First-principles data

According to transition-state theory on rev-vdW-DF2//r2SCAN+rVV10, the reaction O-[C3H9Si]* + Hf(NMe2)4 → O-Hf(NMe2)3* + [C3H9Si]NMe2 (Hf(NMe2)4 = tetrakis(dimethylamido)hafnium) at a full inhibitor layer of (dimethylamino)trimethylsilane (bound by SiMe3(NMe2) → SiC3H9* + C2H6N*; 0.8 per nm²) on bare amorphous HfO2 (1.19 nm² cell, gas at 10 Pa) (remark: not checked against measurements; one patch of a glass that a learned potential made; with estimated vibrations) has a base-10 logarithm of the per-site net rate in s⁻¹ at 150 °C, assuming no competing reactions of -7.0, a base-10 logarithm of the per-site net rate in s⁻¹ at 250 °C, assuming no competing reactions of -7.4 and a base-10 logarithm of the per-site net rate in s⁻¹ at 350 °C, assuming no competing reactions of -7.6.
According to transition-state theory on optB88-vdW//r2SCAN+rVV10, the reaction Ru(tmm)(CO)3 → Ru(tmm)(CO)2* + CO* (Ru(tmm)(CO)3 = tricarbonyl(trimethylenemethane)ruthenium) at a full inhibitor layer of benzoic acid (bound by PhCOOH → C7H5O2* + ½ H2; 1.9 per nm²), less one molecule per cell, on Ru(0001) (clean surface) (supercell area 1.57 nm², p_gas = 10 Pa) (remark: not checked against measurements; from a constrained structure, not a true saddle; the product can fall back, so it assumes a further step that takes 1 s; with estimated vibrations) has a base-10 logarithm of the per-site net rate in s⁻¹ at 150 °C, assuming no competing reactions of 3.4, a base-10 logarithm of the per-site net rate in s⁻¹ at 250 °C, assuming no competing reactions of 2.8 and a base-10 logarithm of the per-site net rate in s⁻¹ at 350 °C, assuming no competing reactions of 2.3.
At the transition-state theory on optB88-vdW//r2SCAN+rVV10 level, the reaction SiH2(NEt2)2 → SiH(NEt2)2* + H* (SiH2(NEt2)2 = bis(diethylamino)silane) at a full inhibitor layer of aniline (bound by aniline → C6H6N* + ½ H2; 2.7 per nm²) on W(110) (clean surface) (supercell area 1.48 nm², p_gas = 10 Pa) (remark: not checked against measurements; assumes that the H is carried off; from a constrained structure, not a true saddle; the top may be a constrained point on the way into the layer; with estimated vibrations) shows a base-10 logarithm of the per-site net rate in s⁻¹ at 150 °C, assuming no competing reactions of 1.1, a base-10 logarithm of the per-site net rate in s⁻¹ at 250 °C, assuming no competing reactions of 0.3 and a base-10 logarithm of the per-site net rate in s⁻¹ at 350 °C, assuming no competing reactions of -0.1.
At the transition-state theory on r2SCAN+rVV10 level, the reaction O-[C5H10F3Si]* + MoO2Cl2 → O-MoOCl2(O[C5H10F3Si])* at a full inhibitor layer of (dimethylamino)dimethyl(3,3,3-trifluoropropyl)silane (bound by SiMe2(C2H4CF3)(NMe2) + H* → SiC5H10F3* + C2H7N; 2.1 per nm²), less one molecule per cell, on amorphous SiO2 with 4.1 OH per nm² (1.45 nm² cell, gas at 10 Pa) (remark: not checked against measurements; one patch of a glass that a learned potential made; the product can fall back, so it assumes a further step that takes 1 s; the slab has a lower form; with estimated vibrations) shows a base-10 logarithm of the per-site net rate in s⁻¹ at 250 °C, assuming no competing reactions of -10.4, a base-10 logarithm of the per-site net rate in s⁻¹ at 400 °C, assuming no competing reactions of -10.3 and a base-10 logarithm of the per-site net rate in s⁻¹ at 550 °C, assuming no competing reactions of -11.1.
According to transition-state theory on optB88-vdW//r2SCAN+rVV10, the reaction Mo(NtBu)2(NMe2)2 → C12H29MoN4* + H* (by C-H scission; Mo(NtBu)2(NMe2)2 = bis(tert-butylimido)bis(dimethylamido)molybdenum) on Cu(111) (clean surface) (supercell area 1.48 nm², p_gas = 10 Pa) (remark: r2SCAN+rVV10 missed its lab check on sticking probabilities; assumes that the H is carried off) has a base-10 logarithm of the per-site net rate in s⁻¹ at 150 °C, assuming no competing reactions of 0.3, a base-10 logarithm of the per-site net rate in s⁻¹ at 250 °C, assuming no competing reactions of -0.7, a base-10 logarithm of the per-site net rate in s⁻¹ at 350 °C, assuming no competing reactions of -1.3 and a base-10 logarithm of the per-site net rate in s⁻¹ at 450 °C, assuming no competing reactions of -1.7.
At the transition-state theory on optB88-vdW//r2SCAN+rVV10 level, the reaction O-H* + SiCl4 → O-SiCl3* + HCl on amorphous Al2O3 with 7.2 OH per nm² (1.11 nm² cell, gas at 10 Pa) (remark: r2SCAN+rVV10 missed its lab check on sticking probabilities; a lower path may exist; an adduct forms first, over the path's highest saddle; includes a surface proton's move; one patch of a glass that a learned potential made; other bonds change too; the slab has a lower form) shows a base-10 logarithm of the per-site net rate in s⁻¹ at 150 °C, assuming no competing reactions of 4.2, a base-10 logarithm of the per-site net rate in s⁻¹ at 250 °C, assuming no competing reactions of 3.9, a base-10 logarithm of the per-site net rate in s⁻¹ at 350 °C, assuming no competing reactions of 3.4 and a base-10 logarithm of the per-site net rate in s⁻¹ at 450 °C, assuming no competing reactions of 2.9.
At the transition-state theory on rev-vdW-DF2//r2SCAN+rVV10 level, the reaction [C2H5S]* + Ru(EtCp)2 → EtCp* + [C2H5S]Ru(EtCp) (Ru(EtCp)2 = bis(ethylcyclopentadienyl)ruthenium) at a full inhibitor layer of ethanethiol (bound by EtSH → C2H5S* + ½ H2; 5.0 per nm²) on bare TiN(100) (1.78 nm² cell, gas at 10 Pa) (remark: not checked against measurements; a higher saddle may lie on the way; no saddle was found; other bonds change too; the products lie above the transition state; with estimated vibrations) shows a base-10 logarithm of the per-site net rate in s⁻¹ at 150 °C, assuming no competing reactions of -39.5, a base-10 logarithm of the per-site net rate in s⁻¹ at 250 °C, assuming no competing reactions of -31.3 and a base-10 logarithm of the per-site net rate in s⁻¹ at 350 °C, assuming no competing reactions of -25.7.